PBEsol on HSE06 geometries gives a manganese substitutional (MnSi) in diamond cubic silicon (charge 0, spin 3/2, about C3v symmetry, nucleus: Si with 4 Si at 2.35 to 2.37 Å, 3.84 Å from the atom with the most spin, mean of 6 alike) (remark: may be spin-contaminated; the isotropic part lacks core polarization) an isotropic ²⁹Si hyperfine coupling a of -4.32 MHz and an axial ²⁹Si hyperfine coupling b (A∥ = a + 2b) of 0.15 MHz.